Computed values

a learned potential, on a structure that the potential relaxed and DFT didn't predicts that AlAuGe [F-43m] has a volume of the MLFF-optimized structure without DFT optimization of 18.50 Å³/atom, a MLIP formation energy (MLIP-relaxed structure, no DFT relaxation) of -0.121 eV/atom and a machine-learned force field energy above the hull of competing phases (MLFF-optimised geometry, not optimised by DFT) of 138 meV per atom.
r2SCAN+rVV10 gives NbSeS2 [P21/m] a planar-surface αs of 57 %, a plasmonic FOM (−Re ε/Im ε) at 633 nm of 0.00 and an optical reflectance for 633 nm light of 41 %.
DD-r2SCANH with spin-orbit coupling predicts that GaSrLiN2 [P2/m] has a calculated energy band gap of 2.58 eV.
r2SCAN+D3 gives CaSiAsBr3 [P3m1] a ΔEf of -1.30 eV/atom.